## N at the [1-210](10-12) STGB in hcp Ru (tilt axis [1-210], boundary plane (10-12)), one solute per 0.69 nm² of boundary area
RPBE results
remark: only its sign in r2SCAN was checked against measurements
ΔW_sep per solute atom (Rice-Wang), as-cleaved solute site, negative for embrittlement: -1.37 eV

## C at the Cu(111)/Ta2N(0001) coincidence interface (trigonal Ta2N, Ta-terminated), 1 solute per 0.72 nm², 13:9 surface unit cell match, twist angle 13.9°, Ta2N strain -1.2% and -1.2%
RPBE results
remark: the same calculation in r2SCAN missed its lab check; an idealized interface, with no sites tried inside the Ta2N; the conductor would break within itself first
Rice-Wang change in cleavage work per impurity atom (negative when embrittling), impurity left on the Cu side of the cleaved interface: 1.72 eV

## aluminum solute at the Σ5 (310)[001] coincidence-site-lattice symmetric tilt boundary in bcc molybdenum, one solute per 0.78 nm² of boundary area
RPBE results
remark: only its sign in r2SCAN was checked against measurements
change in Griffith work of interfacial separation per solute atom (Rice-Wang, negative if embrittling), solute at the energetically preferred site on either fracture surface: -0.99 eV

## interstitial O at the (131) twin boundary in C54 TiSi2, one solute atom per 0.73 nm², with a the shortest axis and c the longest
r2SCAN results
remark: not checked against measurements
change in Griffith work of interfacial separation per solute atom (Rice-Wang, negative if embrittling), solute at the energetically preferred site on either fracture surface: -2.18 eV
areal change in separation energy caused by the solute, for the most favorable site on either fracture surface: -0.48 J m-2
surface segregation energy from an interstitial site in bulk TiSi2, solute at its most stable site on either fracture surface (negative if bound): -3.31 eV

## interstitial C at the Σ3 (111)[1-10] symmetric tilt grain boundary in fluorite NiSi2, one solute per 0.88 nm² of boundary area
PBEsol results
remark: not checked against measurements
change in Griffith work of interfacial separation per solute atom (Rice-Wang, negative if embrittling), solute at the energetically preferred site on either fracture surface: -0.02 eV

## Mg located at the Σ5 (001) twist grain boundary of fcc Cu, one solute per 0.64 nm² of boundary area
PBEsol results
remark: only its sign in r2SCAN was checked against measurements
change in Griffith work of interfacial separation per solute atom (Rice-Wang, negative if embrittling), solute at the energetically preferred site on either fracture surface: -0.36 eV

## B substituting for Si at the (211) twin boundary in C11b MoSi2, one solute atom per 0.85 nm²
PBEsol results
remark: not checked against measurements
change in Griffith work of interfacial separation per solute atom (Rice-Wang, negative if embrittling), solute at the energetically preferred site on either fracture surface: 0.56 eV

## aluminum at the Σ3 (111)[1-10] symmetric tilt grain boundary in fcc rhodium, one solute per 0.75 nm² of boundary area
r2SCAN results
remark: only its sign was checked against measurements; the host has moments that may be an artifact
change in Griffith work of interfacial separation per solute atom (Rice-Wang, negative if embrittling), solute at the energetically preferred site on either fracture surface: -0.20 eV
areal change in separation energy caused by the solute, for the most favorable site on either fracture surface: -0.04 J m-2

## C interstitial at the (110) twin boundary in MnP-type NiSi, one solute per 0.68 nm² of boundary area
r2SCAN results
remark: not checked against measurements; the fracture surfaces are metastable
ΔW_sep per solute atom (Rice-Wang), as-cleaved solute site, negative for embrittlement: -0.30 eV
Δ(2γ_int), solute left at its as-cleaved site: -0.07 J m-2
bulk-to-free-surface segregation energy of an interstitial solute in NiSi, solute left as cleaved (negative ⇒ segregation favoured): -1.04 eV

## Ta at the Rh(111)/α-Al2O3(0001) coincidence interface with Al-terminated α-Al2O3, 1 solute per 0.75 nm², 3:1 surface unit cell match, twist angle 30°, Al2O3 strain -2.2% and -2.2%
RPBE results
remark: the same calculation in r2SCAN missed its lab check; an idealized interface, with no sites tried inside the Al2O3; the cell's two interfaces act on each other across the thin layer
Rice-Wang change in cleavage work per impurity atom (negative when embrittling), impurity left on the Rh side of the cleaved interface: -0.05 eV

## P on the Al sublattice at the Σ5 (210)[001] symmetric tilt GB of Cu3Au-type Al3Sc, one solute per 1.12 nm² of boundary area
r2SCAN results
remark: not checked against measurements
change in Griffith work of interfacial separation per solute atom (Rice-Wang, negative if embrittling), solute at the energetically preferred site on either fracture surface: -0.82 eV
areal change in separation energy caused by the solute, for the most favorable site on either fracture surface: -0.12 J m-2
segregation energy at the free surface for the solute in its preferred site on either fracture surface, zero at a substitutional site in bulk Al3Sc (negative = segregates): -1.79 eV

## interstitial C at the coincidence interface of NiAl(110) with bcc Ta(110), one solute atom per 0.70 nm², matched at 2:3 surface cells, rotated by 0°, Ta strained by 0.1% and 0.1%
PBEsol results
remark: the same calculation in r2SCAN missed its lab check; an idealized interface, with no sites tried inside the Ta; the conductor would break within itself first
Rice-Wang change in cleavage work per impurity atom (negative when embrittling), impurity left on the Ta side of the cleaved interface: -0.52 eV

## Zn-segregated Mo(001)/TiN(001) coincidence interface, 1 solute per 0.79 nm², 8:9 surface unit cell match, twist angle 45°, TiN strain -0.7% and -0.7%
r2SCAN results
remark: this method missed its lab check; an idealized interface, with no sites tried inside the TiN
Rice-Wang change in cleavage work per impurity atom (negative when embrittling), impurity left on the Mo side of the cleaved interface: 0.09 eV
solute-induced change in work of separation, with the solute on the Mo side after fracture: 0.02 J m-2

## Cl at the coincidence interface of Cu(111) with bcc Ta(110), one solute atom per 0.78 nm², matched at 14:10 surface cells, rotated by 10.2°, Ta strained by 3.1% and -2.7%
RPBE results
remark: the same calculation in r2SCAN missed its lab check; an idealized interface, with no sites tried inside the Ta; the conductor would break within itself first
Rice-Wang change in cleavage work per impurity atom (negative when embrittling), impurity left on the Cu side of the cleaved interface: -2.42 eV

## interstitial O at the Σ3 (112)[1-10] symmetric tilt grain boundary in fluorite CoSi2, one solute per 1.04 nm² of boundary area
r2SCAN results
remark: not checked against measurements; the fracture surfaces are metastable
ΔW_sep per solute atom (Rice-Wang), as-cleaved solute site, negative for embrittlement: -1.02 eV
Δ(2γ_int), solute left at its as-cleaved site: -0.16 J m-2
bulk-to-free-surface segregation energy of an interstitial solute in CoSi2, solute left as cleaved (negative ⇒ segregation favoured): -2.30 eV

## Sn substituting for Al at the Σ5 (310)[001] symmetric tilt grain boundary in θ-CuAl2, one solute per 0.91 nm² of boundary area
RPBE results
remark: not checked against measurements
change in Griffith work of interfacial separation per solute atom (Rice-Wang, negative if embrittling), solute at the energetically preferred site on either fracture surface: -0.80 eV

## Cl located at the Σ5 (001) twist grain boundary of fcc Ir, one solute per 0.74 nm² of boundary area
r2SCAN results
remark: only its sign was checked against measurements
ΔW_sep per solute atom (Rice-Wang), as-cleaved solute site, negative for embrittlement: -4.18 eV
Δ(2γ_int), solute left at its as-cleaved site: -0.91 J m-2

## Ag at the coincidence interface of Cu(111) with Ti-terminated TiN(111), one solute atom per 0.66 nm², matched at 4:3 surface cells, rotated by 30°, TiN strained by -2.4% and -2.4%
r2SCAN results
remark: this method missed its lab check; an idealized interface, with no sites tried inside the TiN; the conductor would break within itself first
Δ(2γ_int) per solute atom in the Rice-Wang model, solute on the TiN fracture surface (negative = embrittling): -0.64 eV
change in work of separation per unit area, solute on the TiN fracture surface: -0.15 J m-2

## S segregant at the Ta-terminated Cu(111)/WC-type TaN(0001) coincidence interface, 1 solute per 0.66 nm², 4:3 surface unit cell match, twist angle 30°, TaN strain -0.6% and -0.6%
RPBE results
remark: the same calculation in r2SCAN missed its lab check; an idealized interface, with no sites tried inside the TaN; the conductor would break within itself first
Δ(2γ_int) per solute atom in the Rice-Wang model, solute on the TaN fracture surface (negative = embrittling): -3.45 eV